DFT results

## wurtzite GaN with Zn on 12.5% of the cation sites and compensating vacancies on 4.17% of the N sites, stress-free, one quasi-random Ga42Zn6N46 cell, single domain
LDA results
remark: not checked against measurements
elastic constant C11: 314 GPa
elastic constant C12: 124 GPa
elastic constant C13: 94 GPa
elastic constant C33: 352 GPa
elastic constant C44: 80 GPa

## gas-phase reaction W(NEtMe)6 → W(NEtMe)5 + NEtMe
a collision-limit estimate on r²SCAN-D4//PBE0-D3(BJ) results
remark: not checked against measurements
log10 of an upper bound on the high-pressure rate constant in s⁻¹ (200 °C): -0.5
log10 of an upper bound on the high-pressure rate constant in s⁻¹ (300 °C): 3.5
log10 of an upper bound on the high-pressure rate constant in s⁻¹ (400 °C): 6.2

## SiCl2CH3* → CH3* + SiCl2* on Ru/Si-terminated RuSi(110) with the CsCl structure
r²SCAN+rVV10//rev-vdW-DF2 results
remark: the same calculation in rev-vdW-DF2 missed its lab check
activation barrier from the adsorbed reactant: 1.22 eV

## amorphous In-Ga-Zn oxide (In:Ga:Zn = 2:3:1), O atom (bonded to 1 In and 2 Ga; 2.58 Å from the defect) at an O vacancy (charge +2; the missing O was bonded to 2 Ga and 1 Zn; nearest metals Zn at 1.6 Å, Ga at 2.4 Å, Ga at 2.7 Å, Zn at 3.5 Å and Ga at 3.5 Å)
r2SCAN results
remark: not checked against measurements; a learned potential made the glass; without the cell's charged background, about 0.2 eV higher per unit of positive charge; with the core hole its sign may differ
initial-state O 1s binding-energy shift (relative to its element's mean in the defect-free film): -0.08 eV
initial-state O 1s binding-energy shift (relative to the same atom without the defect): 0.36 eV

## gaseous Al(NEtMe2)⁺, singlet, cation of: (ethyldimethylamine)aluminium
ωB97X-D3(BJ) results
Al-N distance: 2.073 Å

## Si + In system (two neutral atoms in free space), lowest electronic state found, head-on collision, by centre-of-mass energy
scalar-relativistic Hartree-Fock results
remark: not checked against measurements
distance of closest approach (at 1 eV): 2.026 Å
distance of closest approach (at 3 eV): 1.892 Å
distance of closest approach (at 10 eV): 1.622 Å
distance of closest approach (at 30 eV): 1.325 Å
distance of closest approach (at 100 eV): 1.025 Å
distance of closest approach (at 300 eV): 0.792 Å

## OH-terminated amorphous TiO2 (4.1 OH nm⁻²), reaction O-[C5H13O2Si]* + Hf(NMe2)4 → O-Hf(NMe2)3* + [C5H13O2Si]NMe2* (Hf(NMe2)4 = tetrakis(dimethylamido)hafnium) at a full inhibitor layer of trimethoxy(propyl)silane (bound by Si(nPr)(OMe)3 + H* → SiC5H13O2* + CH4O; 2.0 per nm²), less one molecule per cell,, 1.46 nm² cell
rev-vdW-DF2//r²SCAN+rVV10 results
remark: not checked against measurements; one patch of a glass that a learned potential made; other bonds change too
reaction energy (from the separated reactants to the adsorbed products): -0.50 eV

## bare Rh(111), Cl atom (bonded to Si) of intact adsorbed SiCl4, coverage 1.01 per nm²
RPBE ΔSCF on r²SCAN+rVV10 geometries results
remark: its lab check passed, but had no case like this; at best metastable, as a reacted form is lower; a charge-transfer final state, so the main line may lie higher
core-level Cl 2p3/2 binding energy (from the Fermi level, calibrated to one measured line): 200.57 eV

## low-density amorphous structure of InGaZnO4 at 5.53 grams per cubic centimetre, O atom (neighbours Zn at 1.85 Å (which has 4 O), In at 2.11 Å (4 O), In at 2.15 Å (6 O); 2.87 Å from the defect) at an O vacancy (charge +1; the missing O was bonded to 2 In and 1 Ga; nearest metals In at 1.9 Å, In at 2.2 Å, Ga at 2.9 Å, Ga at 3.2 Å and Zn at 3.2 Å)
r2SCAN results
remark: not checked against measurements; a learned potential made the glass; this form is never the stable one in HSE06
isotropic ¹⁷O hyperfine coupling: -58.6 MHz
principal ¹⁷O hyperfine value (smallest in size): -46.3 MHz
principal ¹⁷O hyperfine value (middle in size): -46.6 MHz
principal ¹⁷O hyperfine value (largest in size): -82.7 MHz

## Rh self-interstitial diffusion along a grain boundary in CsCl-type RhAl (Σ3 symmetric tilt, plane (111), axis [1-10])
RPBE results
remark: not checked against measurements; the defect's lowest form includes an antisite, and might come apart
segregation energy from the same defect in bulk RhAl (negative if bound): -5.04 eV

## amorphous Si3N4 with 4.3 NH2 and 4.3 NH per nm², reaction [C4H10O3Si]H* + HfCl4 → [C4H10O3Si]HfCl3* + HCl at a full inhibitor layer of butyltrihydroxysilane (bound by Si(nBu)(OH)3 + NH2* → SiC4H11O3* + NH3; 3.4 per nm²), 1.16 nm² cell, gas at 10 Pa
transition-state theory on ωB97M-V//r²SCAN+rVV10 results
remark: not checked against measurements; from a constrained structure, not a true saddle; its edge-sharing tetrahedra may be unusually reactive; one patch of a glass that a learned potential made; the slab has a lower form; the top may be a constrained point on the way into the layer; with estimated vibrations
Arrhenius activation energy of the reaction from the adsorbed state (250 °C): 0.93 eV
log10 of the rate constant of the reaction from the adsorbed state in s⁻¹ (250 °C): 5.4
log10 of the reaction probability per collision (250 °C): -0.4

## gallium nitride, titanium interstitial defect, charge +3, spin 1/2, about Cs symmetry, nucleus: Ga with 4 N at 1.84 to 2.04 Å and 1 Ti at 2.51 Å, 2.51 Å from the atom with the most spin, mean of 2 alike
DD-PBE0 on HSE06 geometries results
quadrupole coupling eQVzz/h of ⁶⁹Ga: -50.9 MHz
net spin on the atom (in its Voronoi cell): 0.006 electrons

## iridium monosilicide (space group No. 62), O atoms dispersed at random in the lattice interstices, 3.0 per 100 lattice sites
PBEsol results
remark: part may come from the host's own distortion
root-mean-square displacement of the atoms from their lattice sites: 0.16 Å
largest principal strain against the perfect crystal at equal volume (in any cell, uncertain by up to 2 points): 2.2 %
mean number of Si neighbors of an interstitial: 1.3
mean number of Ir neighbors of an interstitial: 3

## 3C-SiC (space group F-43m), P on Si's site, in its lowest form at each charge
r2SCAN results
remark: not checked against measurements
relaxation volume (charge +1, Fermi level at the valence band top): -2.5 Å³
relaxation volume (charge +1, Fermi level at the conduction band bottom): -2.9 Å³
slope of the formation energy with tensile biaxial strain in the (001) plane (charge +1, Fermi level at the valence band top): 47 meV/%
slope of the formation energy with tensile strain under uniaxial stress along [110] (charge +1, Fermi level at the valence band top): 25 meV/%

## reaction Ru(Me-amd)2(CO)2* + H* → Ru(Me-amd)(CO)2* + HMe-amd* on Ru(10-11), HMe-amd: N,N'-dimethylacetamidine, Me-amd: N,N'-dimethylacetamidinate
harmonic transition-state theory on optB88-vdW//rev-vdW-DF2 results
remark: the same calculation in rev-vdW-DF2 missed its lab check on barriers; the saddle is only one stage's, and another may be higher; DFT didn't follow the whole path
log10 of the forward rate constant in s⁻¹ (200 °C, per site at unit coverages): -4.2
log10 of the forward rate constant in s⁻¹ (300 °C, per site at unit coverages): -1.0
log10 of the forward rate constant in s⁻¹ (400 °C, per site at unit coverages): 1.2
log10 of the backward rate constant in s⁻¹ (300 °C, per site at unit coverages): -6.2

## F on O's site in amorphous In-Ga-Zn oxide (In:Ga:Zn = 2:2:1), at an O site originally bonded to In at 2.05 Å, In at 2.07 Å, In at 2.14 Å, Fermi level at the conduction band minimum, against ½F2 and ½O2
HSE06 (relaxed in HSE06) results
remark: a learned potential made the glass; not checked against measurements; one site in one model
formation energy (charge +1): -0.99 eV

## bare Si(100) in the p(2×2) buckled-dimer reconstruction, surface Si atom (bonded to 3 Si, and to Al of the adsorbate; 0.3 Å below the adsorbate-free surface's top heavy atom) beside reacted AlMeCl2 (split into AlCl2 (on Si) and CH3 (on Si)), coverage 0.85 per nm²
PBEsol ΔSCF on r²SCAN+rVV10 geometries results
remark: its lab check passed, but had no case like this; other products may be lower
core-level Si 2p3/2 binding energy (from the vacuum level of the adsorbate-free surface, calibrated to one measured line): 104.47 eV
core-level Si 2p3/2 binding-energy shift (relative to the substrate's own line): 0.13 eV

## organosilicate glass (SiCOH) with CH3/Si = 1 (Si22C22O33H66 model), one HCl molecule, at one cell's bottleneck, centred 1.94 Å from the nearest atom of the undisturbed glass, closest contact H to O 1.60 Å
transition-state theory on r²SCAN+rVV10 results
remark: not checked against measurements; the glass is a bond-switching model; a lower path may be missing; uncertain by an order of magnitude or more; a real film may be far more permeable
log10 of the permeability in mol/(m s Pa) (that cell's, dilute gas, 200 °C): -19.2
log10 of the permeability in mol/(m s Pa) (that cell's, dilute gas, 400 °C): -18.0

## α-aluminum oxide, complex of a hydrogen interstitial defect and carbon at the aluminum position, charge +2, C1 symmetry
r2SCAN results
remark: may depend on the cell's size and k-points
bond length H-O (at the defect): 1.011 Å
distance H···O (to the nearest acceptor that the defect's H faces): 1.629 Å
mean distance from C to 3 O neighbours (for the defect's C): 1.289 Å
net spin moment: 0 μB

## aqueous conversion of [Zn(CH2N5)(OH)(H2O)2] (tetrahedral, singlet, ligand bound by 1 ring N) to [Zn(CH2N5)(OH)(H2O)3] (trigonal bipyramidal, singlet, ligand bound by 1 ring N), balanced by liquid water; ligand, in any protonation state: 5-aminotetrazolate
ωB97M-V/SMD//B3LYP-D4 with 12 explicit outer waters and a learned potential's vibrations results
remark: not checked against measurements; unsure by about 10 kJ/mol
standard Gibbs energy change at 25 °C: 4.0 kJ/mol

## Rh on W's site in amorphous Ta40W35Si25, mean over sites
r2SCAN results
remark: a learned potential made the glass
Bader charge of Rh: -1.19 e
Bader volume of Rh: 18.0 Å³
magnetic moment of Rh: 0.0 μB
distance from Rh to its nearest atom: 2.38 Å

## PH3 on free-standing monolayer MoS2 with 1/16 of the top-layer S atoms removed, coverage 0.72 per nm², intact
r²SCAN+rVV10 results
deformation energy of the surface: 0.00 eV
deformation energy of the adsorbate: 0.00 eV
interaction energy of the deformed adsorbate and surface: -0.23 eV
nonlocal dispersion term of the adsorption energy: -0.16 eV
zero-point energy change on adsorption: 0.02 eV
highest harmonic wavenumber of the adsorbate: 2401 cm-1

## tetragonal STO, magnesium at the titanium position, charge -1, spin 1/2, about C1 symmetry, nucleus: O with 2 Ti at 1.90 to 2.06 Å and 4 Sr at 2.75 to 2.79 Å, 5.18 Å from the atom with the most spin
PBEsol on HSE06 geometries results
remark: this charge is never the stable one; some of the distortion may be the host's own
isotropic ¹⁷O hyperfine coupling a: -4.07 MHz
axial ¹⁷O hyperfine coupling b (A∥ = a + 2b): -9.93 MHz
net spin on the atom (in its Voronoi cell): 0.064 electrons

## scandium trialuminide (space group No. 221), Ru solute, rich limits set by the pure elements or spontaneous vacancies, ignoring other compounds
r2SCAN results
remark: this method missed its lab check
equilibrium activation energy of diffusion by Al vacancies, from its most stable site (Al-rich): 3.56 eV
equilibrium activation energy of diffusion by Al vacancies, from its most stable site (Sc-rich): 2.91 eV